| Formula | Symmetry | Case | Method | Remark | Result |
|---|---|---|---|---|---|
| gaseous RuBr3⁺ | - | triplet, cation of: ruthenium tribromide | r²SCAN-D4//ωB97X-D3(BJ) | the singlet is spin-contaminated, so the true gap is probably about twice this; a ground state's spin is unsure | electronic energy of the singlet relative to the triplet 0.31 eV |
| uncovered (0001) face of ruthenium | - | Ru atom (in C14H17Ru; bonded to 10 C) of the adsorbed product of the step Ru(EtCp)2 → C14H17Ru* + H* (Ru(EtCp)2 dissociates at a C-H bond of an ethyl's CH3), coverage 0.99 × 10¹⁴ cm⁻² | r²SCAN ΔSCF on r²SCAN+rVV10 geometries | its lab check passed, but had no case like this; the product may have lower forms; less sure for a transition metal in a compound | initial-state part of the Ru 3d5/2 shift (relative to the substrate's own line) -0.40 eV |
| Si-centred dangling bond with mixed Si₂O back-bonding near SiO2 on Si-strained Si0.75Ge0.25(001) | - | 0.7 Å into the Si0.75Ge0.25 from interface 2, total charge 0, reaction: Si• + H2 → Si-H + H | LC-ωPBE | one path at one site in one model; the released atom ends up bonded, not free; the same calculation in HSE06 missed its lab check | energy of the initial state relative to the neutral dangling bond alone and H2 in the gas 0.57 eV; energy of the transition state relative to the neutral dangling bond alone and H2 in the gas 1.33 eV; energy of the final state relative to the neutral dangling bond alone and H2 in the gas 0.61 eV; reaction energy from separated reactants to separated products 1.09 eV |
| Cl substituting for one Mo atom at a depth of 1.2 Å in Si-terminated hexagonal MoSi2(10-11) | - | off-site relaxation of Cl | rev-vdW-DF2 | this method missed its lab check on pure metals; metastable, as the impurity lies lower away from the site | substitution energy (Cl taken from gaseous HCl minus ½ H2, Mo returned to solid Mo) 1.35 eV |
| amorphous HfO2 with 6.7 OH/nm² | - | tetrakis(dimethylamido)hafnium adsorbed on a full inhibitor layer of (dimethylamino)trimethylsilane (bound by SiMe3(NMe2) + H* → SiC3H9* + C2H7N; 2.5 per nm²), less one molecule per cell,, supercell area 1.19 nm², p_gas = 10 Pa | transition-state theory on HSE06-D3(BJ)//r²SCAN+rVV10 | not checked against measurements; one patch of a glass that a learned potential made; with estimated vibrations | log10 of the equilibrium fractional coverage by the intact molecule, ignoring reactions (250 °C) -4.1 |
| the gas-phase dissociation SnHCl2 → SnCl2 + H | - | - | r²SCAN-D4//ωB97X-D3(BJ) | not checked against measurements | bond dissociation energy at 0 K 1.13 eV |
| free-standing (110)-cut membrane of rutile-structured GeO2 (P42/mnm) comprising 4 cationic layers | - | zero adsorbate coverage | r²SCAN+rVV10 | not checked against measurements | mean bond length in cation layer 1 (counted from the surface, mean of both faces) 1.872 Å; mean bond length in cation layer 2 (counted from the surface, mean of both faces) 1.888 Å |
| amorphous InGaZnO_x (In/Ga/Zn molar ratio 1/1/2) | - | O atom (neighbours Ga at 1.83 Å (which has 3 O), Zn at 1.94 Å (4 O), Zn at 1.97 Å (4 O); 2.73 Å from the defect) at an O vacancy (charge +1; the missing O was bonded to 1 In, 1 Ga and 2 Zn; nearest metals Zn at 1.8 Å, Ga at 1.9 Å, In at 2.2 Å, Zn at 2.4 Å and In at 3.4 Å) | HSE06 on r²SCAN geometries | not checked against measurements; a learned potential made the glass; it may ionize in a larger cell; this form is never the stable one in HSE06 | isotropic ¹⁷O hyperfine coupling -50.1 MHz; principal ¹⁷O hyperfine value (smallest in size) -38.4 MHz; principal ¹⁷O hyperfine value (middle in size) -38.7 MHz; principal ¹⁷O hyperfine value (largest in size) -73.4 MHz |
| Ir_Pt in free-standing monolayer 1T-PtSe2 | - | - | rev-vdW-DF2 | such values missed their lab check | transition level above valence band (+1/0) -0.25 eV; transition level below conduction band (+1/0) 1.55 eV; transition level relative to the vacuum level (+1/0) -6.11 eV; transition level above valence band (0/-1) 0.52 eV; transition level below conduction band (0/-1) 0.78 eV; transition level relative to the vacuum level (0/-1) -5.34 eV |
| uncovered (111) face of iridium | - | N atom (bonded to 2 C and Zr; one of 2 alike) of intact adsorbed Zr(NMe2)4, coverage 0.98 × 10¹⁴ cm⁻² | RPBE ΔSCF on r²SCAN+rVV10 geometries | its lab check passed, but had no case like this | core-level N 1s binding energy (from the Fermi level, calibrated to one measured line) 397.41 eV |
| zinc telluride | F-43m | Sn_Zn defect | DD-RSH-CAM | - | distance from the Sn atom to its nearest neighbour, Zn (charge -2) 2.65 Å; displacement of the Sn atom from the lattice site (charge -2) 1.18 Å |
| 2-atom platinum nucleus on clean TiN(111) (Ti-terminated) | - | most stable structure located, not reacted with the substrate | PBEsol | the same calculation in r2SCAN+rVV10 missed its lab check; includes a change of the slab's own moment; the slab's magnetism may be an artefact | binding energy per atom against isolated adatoms (positive if bound) 0.04 eV; energy to detach one atom as an isolated adatom 0.09 eV; energy per atom relative to the bulk metal -1.02 eV |